{"formula": "a-SiO2 surface at a coverage of 4.1 OH/nm²", "case": "band of the Si-O stretch of O bonded to Hf and Si (mixed with the Si-O stretch of OH bonded to Si; antisymmetric Hf-O stretch of O bonded to Hf and Si; the lower in wavenumber of 2 such; one mode per cell) at the reacting site after the step O-H* + O-HfCl3* → (O)2HfCl2* + HCl (earlier: HfCl4 binds at O-H and loses Cl as HCl), 1.5 nm² supercell", "xc": "PBEsol", "remark": "such values missed their lab check in r2SCAN+rVV10; one small patch, and a learned potential made the glass; the product may have lower forms", "harmonic wavenumber [cm-1]": 966}
{"formula": "β-Si3N4(0001) with respective NH2 and NH surface densities of 6.0 and 6.0 nm⁻²", "case": "reaction N-H* + N-Zr(NMe2)3* → (N)2Zr(NMe2)2* + HNMe2 (later ligand exchange; following N-H* + Zr(NMe2)4 → N-Zr(NMe2)3* + HNMe2; the grafted Zr is bonded to one NH and one NH2 of the surface), 1.50 nm² surface cell", "xc": "RPBE//r²SCAN+rVV10", "remark": "not checked against measurements; may be largely strain", "reaction energy (to the separated products) [eV]": -0.18, "reaction energy (to the adsorbed products, before desorption) [eV]": 0.09, "desorption energy of the gaseous product [eV]": -0.27}
{"formula": "Ga3AlP4", "sg": "P-43m", "case": "Co-for-Ga substitution, chemically ordered alloy", "xc": "r²SCAN with HSE06 band edges", "remark": "less sure for a partly filled d or f shell; a charge may not be stable; this method missed its lab check", "transition level above valence band (-1/-2) [eV]": 2.15, "transition level below conduction band (-1/-2) [eV]": 0.14}
{"formula": "a-In-Ga-O (cation ratio In:Ga = 1:2)", "case": "H atom (of a hydroxyl; nearest O at 0.999 and 1.55 Å; its O has Ga at 1.86 Å (which has 4 O), Ga at 1.90 Å (4 O)) at interstitial H (charge -1; as a hydroxyl; nearest metals Ga at 2.4 Å, Ga at 2.5 Å, Ga at 2.5 Å, In at 2.9 Å and Ga at 3.2 Å)", "xc": "r2SCAN", "remark": "such values missed their lab check, which had only other elements; a learned potential made the glass; metals trap two of the electrons, and in HSE06 such forms are almost never as stable as charge +1", "quadrupole coupling C_Q of ²H [MHz]": 0.192, "field-gradient asymmetry η": 0.05}
{"formula": "zinc-blende SiGe", "sg": "F-43m", "case": "defect pair of a Si vacancy and a Ga-for-Si substitution, chemically ordered alloy, defect charge 0, total spin 1/2, approximate point group C1", "xc": "PBEsol on HSE06 geometries", "net spin on all the Ga atoms [electrons]": 0.01, "net spin on all the Ge atoms [electrons]": 0.61, "net spin on all the Si atoms [electrons]": 0.38}
{"formula": "PdSi", "sg": "Pnma", "case": "MnP structure with b < a < c, sheared on the (001) plane in the [010] direction, remaining stresses relaxed to zero", "xc": "RPBE", "remark": "not checked against measurements; in r2SCAN an instability sets in before the peak", "engineering shear strain at the peak stress [%]": 25.8}
{"formula": "MgO", "case": "defect pair of a N-for-O substitution and a N-for-O substitution, charge +1, spin 1/2, about D2h symmetry, nucleus: O with 6 Mg at 2.05 to 2.19 Å, 2.78 Å from the atom with the most spin, mean of 4 alike", "xc": "HSE06", "remark": "this charge is never the stable one", "principal ¹⁷O hyperfine value (smallest in size) [MHz]": -0.22, "principal ¹⁷O hyperfine value (middle in size) [MHz]": 4.75, "principal ¹⁷O hyperfine value (largest in size) [MHz]": 4.95, "core-polarization part of the isotropic ¹⁷O hyperfine coupling [MHz]": 1.15}
{"formula": "MoCl4* → MoCl3* + Cl* on I-precovered, Si-terminated Mo3Si(110) (5.9 I/nm²)", "case": "1.35 nm² surface supercell", "xc": "r²SCAN+rVV10//rev-vdW-DF2", "remark": "the same calculation in rev-vdW-DF2 missed its lab check on clean surfaces' barriers", "activation barrier from the adsorbed reactant [eV]": 0.93, "energy of the transition state relative to the gas-phase reactant [eV]": 0.49}
{"formula": "bare Cu(100)", "case": "C atom (in C2H5; bonded to 3 H and C) of the adsorbed product of the step ZnEt2 → ZnEt* + Et*, coverage 0.99 per nm²", "xc": "PBEsol ΔSCF on r²SCAN+rVV10 geometries", "remark": "not checked against measurements; the product may have lower forms", "core-level C 1s binding-energy shift (relative to C bonded to 3 H and C in gaseous ZnEt2, after adding the adsorbate-free surface's work function) [eV]": -1.53}
{"formula": "sapphire (Al2O3)", "case": "defect pair of the H interstitial and a Zn-for-Al substitution, net magnetization 1 μB (q = -1), 0 μB (q = -2)", "xc": "DD-r²SCAN", "remark": "one charge is never the lowest (negative U); the pair isn't bound at some charges", "mass-weighted displacement ΔQ between the charge states (-1/-2) [amu^½ Å]": 2.74, "largest displacement of an atom between the charge states (-1/-2) [Å]": 0.30}
{"formula": "added Bi atom in a-SiN:H (H content 20 at.%)", "case": "most stable site in each amorphous cell, cell-averaged", "xc": "HSE06 on r²SCAN geometries", "remark": "not checked against measurements; the glass is a bond-switching model; the guest binds to a flaw of the glass in some cells", "transition level above valence band (+3/+2) [eV]": 1.02, "transition level above valence band (+2/+1) [eV]": 1.58, "transition level above valence band (+1/0) [eV]": 2.18, "transition level above valence band (0/-1) [eV]": 2.80}
{"formula": "amorphous HfO2 on amorphous InGaZn4O7", "case": "O atom (bonded to 1 H at 0.97 Å and 2 Hf at 2.13 to 2.18 Å; bonded to the added H; 4.4 Å into the amorphous HfO2 from the interface) at an O vacancy with added H (charge +3; 5.1 Å into the amorphous HfO2 from the interface) in a stack", "xc": "r²SCAN ΔSCF on HSE06 geometries", "remark": "atoms' shifts narrowly missed their lab check; one small model of the interface; includes a wider rearrangement of the stack; atoms move off their sites; the passivant doesn't stay bonded at the defect; the defect has rebonded away from its first site", "core-level O 1s binding-energy shift (relative to the mean line inside the amorphous HfO2 without the defect) [eV]": 2.20}
{"formula": "PtAl2", "sg": "Fm-3m", "case": "O substituting for Pt in an off-center position", "xc": "RPBE", "remark": "not checked against measurements; a lower pair with a displaced host atom isn't counted", "formation energy relative to that of O's most stable site (extreme Pt-rich limit, where a native defect costs no energy) [eV]": 0.43}
{"formula": "bare GaSb(110)", "case": "etch step SF4(g) → F (on 1 Ga) + SF3 (on 1 Sb) (SF4 breaking its S-F bond), 1.58 nm² cell", "xc": "RPBE//r²SCAN+rVV10", "remark": "not checked against measurements", "reaction energy (from the separated reactants to the product) [eV]": -0.01}
{"formula": "GaN", "case": "defect pair of a Zn-for-Ga substitution and a Fe-for-Ga substitution, charge -1, spin 5/2, about Cs symmetry, nucleus: Ga with 4 N at 1.94 to 1.95 Å, 3.19 Å from the atom with the most spin, mean of 2 alike, the lower in isotropic coupling's size of 2 such", "xc": "PBEsol on HSE06 geometries", "quadrupole coupling eQVzz/h of ⁶⁹Ga [MHz]": -1.83, "net spin on the atom (in its Voronoi cell) [electrons]": 0.013}
{"formula": "NbAl3", "sg": "I4/mmm", "case": "interstitial Cl, under 1 bar each of HCl and H2, if no compound forms", "xc": "PBEsol on rescaled r²SCAN geometries", "remark": "not checked against measurements", "log10 of the solubility in Cl atoms per host atom (100 °C)": -81.0, "log10 of the solubility in Cl atoms per host atom (400 °C)": -46.9, "log10 of the solubility in Cl atoms per host atom (800 °C)": -31.0}